First-principles data

Task: estimate the DFT (r2SCAN) result for B3NTi3 [Cmcm, #63].
Answer: ΔE_f -1.3 eV per atom

Task: estimate the hybrid DFT (HSE06) result for the (001) surface of ZrPdSb [Pnma] (11.9 Å film) (remark: doubtful: it includes the strain energy of another functional's geometry).
Answer: surface energy per unit area 1.6 J m⁻²